Interstitial Se in WSeS (space group P-6m2) (in the growth that favours it most) was studied in r2SCAN+rVV10 with HSE06 band edges, where its ΔEf(q = +1) with the Fermi energy at the VBM equals 3.84 eV, its ΔEf(q = 0) with the Fermi energy at the VBM equals 3.97 eV, its ΔEf(q = -1) with the Fermi energy at the VBM equals 5.57 eV and its ΔEf(q = -2) with the Fermi energy at the VBM equals 6.76 eV.